DFT results

When the reaction Mo(PhEt)2* → Mo(PhEt)* + PhEt* on Mo(110) precovered with 4.6 O per nm² (1.75 nm² cell, PhEt: ethylbenzene) is calculated with r2SCAN+rVV10//rev-vdW-DF2 (remark: the same calculation in rev-vdW-DF2 missed its lab check on clean surfaces' barriers; the path may rise further; any barrier to entering the layer is left out; only an estimate, as no saddle converged), the energy of the transition state relative to the gas-phase reactant is -1.27 eV.
We ran optB88-vdW//rev-vdW-DF2 on Si2H6* → SiH3SiH2* + H* on Ru(10-15) with 2.4 Me-amd per nm² (1.69 nm² cell, Me-amd: N,N'-dimethylacetamidinate) (remark: the same calculation in rev-vdW-DF2 missed its lab check on clean surfaces' barriers; any barrier to entering the layer is left out) and found that its energy of the transition state relative to the gas-phase reactant is -3.45 eV.